According to r²SCAN, FeNi4Zn2Sn in P4/mmm (remark: not the ground state; doubtful) has a formation energy of -0.12 eV/atom.
At the SevenNet-0 (machine-learned potential) level, tetragonal ordered Sr$_{0.5}$Ca$_{0.5}$Pd$_4$Sn$_2$ in I422 shows a formation energy of -0.69 eV/atom.
At the HSE06+D3(BJ) level, C2H3P5O2 in P212121 (remark: doubtful: it includes the strain energy of another functional's geometry) shows a formation energy of -0.13 eV/atom.
According to r²SCAN, SrMgSn2O6 in R3 has a formation energy of -2.38 eV/atom.
At the SevenNet-l3i5 (machine-learned potential) level, Y4FeNi3 in I4/mmm shows a formation energy of -0.24 eV/atom.
At the LDA level, tetragonal RuCoSi in P4/nmm (remark: doubtful) shows a formation energy of -0.41 eV/atom.
At the r²SCAN level, orthorhombic LaSeCl in Pnma shows a formation energy of -2.56 eV/atom.
At the vdW-DF-C09 level, rhombohedral Zr$_5$Al$_2$C$_3$ in R$\bar{3}$m shows a formation energy of -0.83 eV/atom.
At the RPA@r2SCAN level, rhombohedral CaZrN$_2$ in R$\bar{3}$m shows a formation energy of -1.65 eV/atom.
According to MACE-MPA-0 (machine-learned potential), orthorhombic ordered Cd$_{0.75}$Zn$_{0.25}$O in Cmmm has a formation energy of -1.19 eV/atom.
At the HSE06+D3(BJ) level, monoclinic TaMo$_3$S$_5$Te$_3$ in Pm (remark: doubtful: it includes the strain energy of another functional's geometry) shows a formation energy of -0.79 eV/atom.
At the LDA level, ZnInGaSnN4 in Amm2 (Cm order with 50% unlike pairs) (remark: doubtful: it includes the strain energy of another functional's geometry) shows a formation energy of -0.26 eV/atom.